Y8S7 in #139, Zr_Y (6-fold site), 1 in 16
functional: AM05
calculated energy gap between occupied and unoccupied states: 0.000 eV